Computed values

methylated amorphous SiO2 with 2.8 Si-CH3/nm² and 1.4 OH/nm² (model of SiOCH), reaction OH* + triazole → C2H2N3* + H2O (triazole = 1,2,4-triazole), at a gas pressure of 10 Pa, in a 1.45 nm² simulation cell
functional: transition-state theory on optB88-vdW//r2SCAN+rVV10
remark: r2SCAN+rVV10 missed its lab check on sticking probabilities; one patch of a glass that a learned potential made; the slab may have a lower form
k_B T² d ln k/dT for the reaction from the adsorbed state at 250 °C: 1.50 eV
log10(k/s⁻¹) from the adsorbed state at 250 °C: -2.3
log10 of the backward rate constant (s⁻¹) at 250 °C: 8.6
base-10 logarithm of the reactive sticking coefficient, 250 °C: -9.9